DFT results

| Crystal | Case | Method | Remark | Lower limit of log10 of the uptake-rate ratio W(110)/SiOCH at 150 °C | Upper estimate of log10 of the uptake rate on W(110) relative to SiOCH at 150 °C |
|---|---|---|---|---|---|
| bare W(110) vs. methylated amorphous SiO2 standing in for SiOCH, σ(Si-CH3) = 2.8 nm⁻², σ(OH) = 1.4 nm⁻² | initial uptake of bis(ethylcyclopentadienyl)ruthenium after the inhibitor 3-hexyne (100 Pa; a layer with a one-molecule gap in each cell wherever it stays), at 10 Pa precursor | transition-state theory on optB88-vdW//r²SCAN+rVV10 (no better than guessing on published processes) | r2SCAN+rVV10 missed its lab check on sticking probabilities; first steps on ideal surfaces, not a film's selectivity; one patch of a glass that a learned potential made; the limits are for a further step that takes 1 s or no time; the slab may have a lower form; this approach missed its lab check on selectivity; uptake on SiOCH may be too high; uptake on W(110) may be too low | 10.3 | 14.0 |